Calculated properties

Ni3Pd3Sn2 (Pm) by PET-OMat-S (machine-learned potential) → Voigt–Reuss–Hill shear modulus 39.38 GPa, Hill Young's modulus EH 108.8 GPa
orthorhombic barium indate, -1.5% axial strain in the [100] direction by DFT (PBEsol) → conduction-band effective mass 0.25 m_0
Ba2SrIrO6 (Fm-3m), -3% uniaxial strain along [001] by DFT (PBEsol) (remark: not the ground state) → calculated density 7.108 g/cm^3, mean nearest-neighbour distance 2.161 Å, shortest center-to-vertex distance in the Sr coordination polyhedron 2.247 Å, longest Sr bond length in the first coordination shell 2.354 Å, average transverse strain 0.700 %
wolframite-type nickel tungstate, biaxial ε∥ = -0.75%, (001) plane by DFT (PBE) → magnetic moment 0.33 Bohr magnetons per atom